r²SCAN predicts that an iridium substitutional on barium (Ir_Ba) in rhombohedral BaTiO3 (remark: this charge state isn't settled) has a shortest Ir–O bond length, q = +7 of 1.86 Å and an Ir off-site displacement, q = +7 of 0.81 Å.
HSE gives an iridium substitutional on silicon (Ir_Si) in tetragonal ZrSiO4 [I41/amd, #141] a shortest Ir–O bond length, q = -3 of 1.97 Å, an Ir off-site displacement, q = -3 of 0.98 Å, a shortest Ir–O bond length, q = -4 of 1.97 Å, an Ir off-site displacement, q = -4 of 0.84 Å, a shortest Ir–O bond length, q = -5 of 1.98 Å and an Ir off-site displacement, q = -5 of 0.92 Å.